[r2SCAN meta-GGA] (110)-oriented tetragonal Sc-Rh-Ni compound Sc₃RhNi₂ surface (P4/mmm, No. 123), 6.6 Å film: computed band gap = 0.00 eV
[r2SCAN meta-GGA] GeSi4 (I41/amd), (001) surface, 6.8 Å film, hydrogen-capped: EA = 3.53 eV